Simulation summary

HSE run on Ba2SnPbO6 (C2/m), +2% uniaxial strain along [100], other dimensions held finished: calculated smallest direct gap = 1.210 eV, energy relative to the unstrained cell = 4.359 meV/atom, uniaxial stress, positive in tension = 4.621 GPa
r²SCAN0 run on tetragonal KLiCdSe2 (I-4m2, tetragonal) finished: calculated smallest direct gap = 3.286 eV
HSE run on Sr2SSe (R-3m) finished: calculated smallest direct gap = 3.779 eV
r²SCANh run on NaRhS2 (R-3m) finished: calculated smallest direct gap = 2.029 eV
DD-RSH-CAM run on orthorhombic YTeBr (Pmmn, orthorhombic) finished: calculated smallest direct gap = 2.672 eV
HSE run on beta-cristobalite-type germanium dioxide (I-42d, tetragonal), (001) plane strained biaxially by +2% finished: calculated smallest direct gap = 5.956 eV [measured: unstrained GeO2 (rutile, P42/mnm): band gap 4.68 eV]
DD-PBE0 run on monoclinic Ga2AlP2As (Cm, monoclinic), -0.8% axial strain in the [100] direction finished: calculated smallest direct gap = 2.099 eV
HSE run on orthorhombic GaAl2P3 (Imm2, orthorhombic), -2% axial strain in the [100] direction finished: calculated smallest direct gap = 2.495 eV
HSE run on rhombohedral ordered In0.25Al0.75N (R3m, rhombohedral), (0001)-plane biaxial strain: +3.6%, cell clamped out of plane finished: calculated smallest direct gap = 2.418 eV
HSE run on w-boron arsenide, at 8 GPa finished: calculated smallest direct gap = 3.298 eV [measured: BAs (F-43m) at ambient pressure: smallest direct gap 4.12 eV (298 K, ellipsometry)]
GGA-PBEsol run on tetragonal CuAlF4 (I-4, tetragonal) finished: calculated smallest direct gap = 1.026 eV
HSE06+D3(BJ) run on rhombohedral TlGaSSe (R3m, rhombohedral) finished: calculated smallest direct gap = 0.769 eV, hole mass (harmonic mean over directions) = 0.222 m_e
GW (G0W0 from r²SCAN) run on orthorhombic ordered In0.25Al0.75P0.5As0.5 (Pmm2, orthorhombic), in the unit cell of GaAl3P2As2 finished: calculated smallest direct gap = 2.039 eV
ωB97X run on monoclinic Mg2Hg4Se5S (Cm, monoclinic), (100) plane strained biaxially by +1.5% finished: calculated smallest direct gap = 5.228 eV
vdW-DF-cx run on tetragonal ordered MgSe0.5Te0.5 (I-42d, tetragonal), (001) plane strained biaxially by +1.2% finished: calculated smallest direct gap = 2.431 eV
HSE run on Mg2Hg2Se3Te (P3m1) finished: calculated smallest direct gap = 0.836 eV, hole mass (harmonic mean over directions) = 0.229 m_e